DFT results

Compound	Symmetry	System	Method	Remark	Result
cyclo[CCCHCHCH]* → CCHCHCHC* on the Al/Sc-terminated (111) surface of Al3Sc	-	-	harmonic transition-state theory on optB88-vdW//rev-vdW-DF2	the same calculation in rev-vdW-DF2 missed its lab check on barriers	decadic logarithm of the forward rate coefficient in s⁻¹ at 200 °C 2.3; decadic logarithm of the forward rate coefficient in s⁻¹ at 300 °C 4.3; decadic logarithm of the forward rate coefficient in s⁻¹ at 400 °C 5.8; log10(k_−1/s⁻¹), reverse step, T = 300 °C 9.4
Si-Si bond scission by OH⁻(aq) across the SiH-Si dimer of the H-passivated Si9 cage cut from Si(100) to model silicon	-	with 3 extra explicit water molecules and 1 M etchant, via a direct route with no adduct, other than the lowest route identified	ωB97M-V/SMD//B3LYP-D4	this method missed its lab check	largest free energy barrier at 25 °C measured from the reactants or any preceding minimum 58.2 kJ mol⁻¹
the gas-phase dissociation Hf(NMe2)2(NEtMe) → Hf(NMe2)(NEtMe) + NMe2	-	-	ωB97M-V//ωB97X-D3(BJ)	not checked against measurements	D_0 3.74 eV
alpha-beryllia	-	interstitial Mg atom (Mg(i))	DFT-HSE06	the carriers may be the host's own; a lower state may be missing; the guest may have taken a host atom's site; a further charge may be stable; this method missed its lab check	lowest thermodynamically stable charge state 0.00 e
the gas-phase silylation Rh(CH2CHCH2)(CO)2 + Si2H6 → Rh(SiH3)(CO)2 + SiH3CH2CHCH2	-	-	transition-state theory with Eckart tunneling on ωB97M-V//ωB97X-D3(BJ)	not checked against measurements	base-10 logarithm of the high-pressure-limit probability of reaction per collision at 100 °C -9.9; base-10 logarithm of the high-pressure-limit probability of reaction per collision at 200 °C -9.0; base-10 logarithm of the high-pressure-limit probability of reaction per collision at 300 °C -8.4; base-10 logarithm of the high-pressure-limit probability of reaction per collision at 400 °C -8.0
Mn-doped Σ7 (321)[-111] symmetric tilt grain boundary in fcc Rh	-	1 solute atom per 0.81 nm²	DFT-r2SCAN	only its sign was checked against measurements; the host has moments that may be an artifact	Rice-Wang change in cleavage work per impurity atom (negative when embrittling), impurity at its minimum-energy site on either cleaved surface -0.49 eV; ΔW_sep (solute at its lowest-energy fracture-surface site) -0.10 J/m2
oxygen atom at a regular site near the amorphous Al2O3/amorphous InGa3Zn2O8 interface	-	6.5 Å into the amorphous InGa3Zn2O8 from interface 2, total charge +1, reaction: O-H → H on another O, sought towards the channel's middle	r²SCAN + transition-state theory with a kT/h prefactor	one path at one site in one model; not checked against measurements	zero-point-corrected log10 of the reverse reaction rate in s⁻¹ at 125 °C 9.1; zero-point-corrected log10 of the reverse reaction rate in s⁻¹ at 400 °C 10.9
amorphous InGaZnO_x (In/Ga/Zn molar ratio 2/1/2)	-	O atom (bonded to 2 In, 1 Ga and 1 Zn; 2.91 Å from the defect) at an O vacancy (charge 0; the missing O was bonded to 2 In and 2 Zn; nearest metals Zn at 1.6 Å, Zn at 1.7 Å, In at 1.9 Å, In at 2.6 Å and Ga at 3.4 Å)	HSE06 on r²SCAN geometries	such values missed their lab check; a learned potential made the glass; the sign means little, as η is near 1	¹⁷O quadrupole coupling constant (C_Q) -2.73 MHz
Al3C5Zr3	P63/mmc, No. 194	relaxed using the r2SCAN functional	r²SCAN + Boltzmann transport with a constant relaxation time	this method missed its lab check on Hall coefficients for a constant mean free path; so anisotropic that a polycrystal's value can lie far from the mean; numerically unsure, as it hardly conducts in one direction	ordinary Hall coefficient R0 at 295 K in a weak field parallel to a (negative for electron-like carriers) -6.50 ×10⁻¹⁰ m³/C; low-field ordinary Hall coeff. (295 K, B ∥ c, n-type negative) -5.17 ×10⁻¹⁰ m³/C; direction-averaged ordinary low-field Hall coefficient RH at 295 K (negative for electrons) -6.06 ×10⁻¹⁰ m³/C
isolated Ni⁰–Cs⁰ atom pair	-	lowest state found, head-on (180° c.m. scattering), c.m. energies	scalar-relativistic LDA	not checked against measurements	r_min at 1000 eV 0.633 Å; r_min at 3000 eV 0.4545 Å
BN	F-43m	Si on N's site at the coherent twin boundary on (111), a rotation twin, charge -1	DFT-r2SCAN	not checked against measurements	dopant segregation energy at the site closest to the fault plane, taken from the side of the polar fault with the lower dopant energy, negative values meaning segregation is favored -0.078 eV; minimum segregation energy over sites near the planar fault, for the side of the polar fault on which the defect has the lower energy, negative if bound to the fault -0.109 eV
cyclo[C(CHCH)CHCHCHCH]* + O* → cyclo[C(CHC)CHCHCHCH]* + OH* on Ru(10-11)	-	-	non-spin-polarized r²SCAN+rVV10//rev-vdW-DF2	the same calculation in rev-vdW-DF2 missed its lab check; these minima needn't be the lowest	ETS − E_min, with min the local minimum just before the transition state 0.551 eV; reverse reaction barrier, Eb,rev, from the minimum reached by downhill relaxation from the TS to the product side 0.716 eV
reaction of Si(NH2)3(NHSiH3) with H2O2 in water to give SiH3(NH2) and Si(NH2)3(OOH)	-	1 mol dm⁻³ in pure water, undissociated forms, no explicit solvent	LC-ωPBE-D3(BJ)/SMD//B3LYP-D4	checked against only a few measurements	free energy of reaction ΔGr (T = 25 °C) -20.0 kJ mol⁻¹
CHCHCHCHCHCHCCH adsorbate on Cu(111)	-	-	r²SCAN+rVV10//rev-vdW-DF2	the same calculation in rev-vdW-DF2 missed its lab check	formation energy with CH4(g) and H2(g) as reference states 11.18 eV
clean 2×1-reconstructed Si(001) surface	-	band of the Si-Si stretch of SiH2 bonded to two Si (mixed with the motion of the slab's own bonds; the lower in wavenumber of 2 such; one mode per cell) at the reacting site after the step SiH2(g) → SiH2* (at the two atoms of one dimer (bare Si and bare Si)), 2.4 nm² supercell	r²SCAN+rVV10	the product may have lower forms	⟨d⟩ of the stretching bonds 2.322 Å; longitudinal interatomic force constant (Cartesian IFC) of the bond 8.8 eV/Å²
a-InGaZnO4 model prepared by cooling at 270 K/ps	-	O atom (bonded to 2 In and 1 Ga; 2.88 Å from the defect) at interstitial H (charge -1; as a hydroxyl; nearest metals In at 2.7 Å, In at 2.8 Å, Ga at 3.2 Å, In at 3.5 Å and Zn at 3.5 Å)	LAK on r²SCAN geometries	such values missed their lab check; a learned potential made the glass; it may ionize in a larger cell; metals trap two of the electrons, and in HSE06 such forms are almost never as stable as charge +1	¹⁷O quadrupole coupling constant (C_Q) 4.40 MHz
pair of neutral H atoms in vacuum	-	pair energy minus the sum of the isolated-atom energies, lowest state found	scalar-relativistic r²SCAN	not checked against measurements	E_int at R = 0.05 Å 236.9 eV; E_int at R = 0.07 Å 155.3 eV; E_int at R = 0.1 Å 94.72 eV; E_int at R = 0.125 Å 67.01 eV; E_int at R = 0.15 Å 48.97 eV; E_int at R = 0.2 Å 27.40 eV
hydroxylated wurtzite ZnO(0001) with 5.6×10¹⁴ cm⁻² bridging OH groups	-	reaction O-H* + ZnEt2 → O-ZnEt* + C2H6 (first ligand exchange), surface cell area 1.08 nm²	rev-vdW-DF2//r²SCAN+rVV10	r2SCAN+rVV10 missed its lab check on barriers; a barrierless path may exist; a higher saddle may lie on the way; the polar slab has an unscreened field	activation energy from an intermediate 0.98 eV; apparent barrier referenced to separated reactants -0.62 eV; activation energy of the reverse reaction starting from the adsorbed products 1.00 eV
Sb substituting for Si at the coincidence interface of tetragonal WSi2(110) with Ta-terminated WC-type TaN(0001)	-	0.71 nm² of interface per solute atom, surface cell ratio 4:9, relative rotation 0.2°, residual TaN strain 3.1% / 2.3%	DFT-r2SCAN	not checked against measurements; an idealized interface, with no sites tried inside the TaN; the host has moments that may be an artifact; the conductor would break within itself first	ΔEFS of a substitutional solute, bulk WSi2 site to WSi2 fracture surface (negative if bound) -3.13 eV
hydroxylated monoclinic HfO2(-111), with 2.3 terminal OH and 2.3 bridging OH per nm²	-	C atom (bonded to 2 H, O and C) of intact adsorbed BuOH, coverage 0.76 per nm²	PBEsol ΔSCF on r²SCAN+rVV10 geometries	its lab check passed, but had no case like this	carbon 1s ionisation energy referred to the adsorbate-free surface's vacuum level after calibration against a single measured line 291.76 eV
bilayer of WSSe (Se-W-S from the bottom) on MoSe2 with its upper layer shifted 7/12 of the cell's long diagonal from AbA AcA stacking	-	sites lettered from the bottom, anions in capitals, strained to a common lattice, AbA BaB is at 1/3	r²SCAN+rVV10	not checked against measurements	relative stacking energy (AbA BaB set to zero) 25.90 meV per unit cell; interlayer spacing d (between the facing atomic planes) 3.426 Å; potential step (top vacuum minus bottom vacuum) -669.9 mV
gaseous Zr(NMe2)(OH)	-	name: (dimethylamido)(hydroxo)zirconium	ωB97M-V//ωB97X-D3(BJ)	a ground state's spin is unsure; spin-contaminated	multiplicity of the most stable spin state 1
W (wolfram)	Im-3m, No. 229	relaxed using the r2SCAN functional	r²SCAN + SOC + Boltzmann transport with a constant mean free path	the same calculation in r2SCAN missed its lab check; the mean Hall coefficient's sign depends on the scattering that is assumed	ordinary RH at 295 K (low-field limit, negative if electron-like) 0.051 ×10⁻¹⁰ m³/C
non-crystalline Ta2O5 carrying 4.7 OH per nm² of surface	-	Ti atom (in C6H18N3Ti; bonded to 3 N, and to 3 O of the surface) of the adsorbed product of the step O-H* + Ti(NMe2)4 → O-Ti(NMe2)3* + HNMe2, adsorbed at an areal density of 0.79/nm²	r²SCAN ΔSCF on r²SCAN+rVV10 geometries	not checked against measurements; one small patch, and a learned potential made the glass; the surface is metastable, as it has a lower form; the product may have lower forms; less sure for a transition metal in a compound	core-level Ti 2p3/2 binding-energy shift (relative to Ti bonded to 4 N in gaseous Ti(NMe2)4) 0.50 eV; initial-state part of the Ti 2p3/2 shift (relative to Ti bonded to 4 N in gaseous Ti(NMe2)4) 1.56 eV; final-state (screening) part of the Ti 2p3/2 shift (relative to Ti bonded to 4 N in gaseous Ti(NMe2)4) -1.06 eV